When AgAl3As2Te2 (P-4m2) is calculated with r2SCAN and r2SCAN+rVV10, the largest Pockels coefficient is 1.46 pm/V, the largest n3r is 33.2 pm/V and the largest n3r over the permittivity along the field is 3.39 pm/V.